Simulation summary

Crystal; Space group; Theory; Plasma frequency [eV]; v_F,rms [×10⁵ m/s]; λ × ρ_0 [×10⁻¹⁶ Ω m²]; ħω_p,min [eV]; Maximum plasma frequency [eV]; Resistivity × MFP along the best axis [×10⁻¹⁶ Ω m²]
Sr2Pd2Ag; Immm; r²SCAN; 4.28; 7.55; 20.7; 3.72; 4.62; 18.7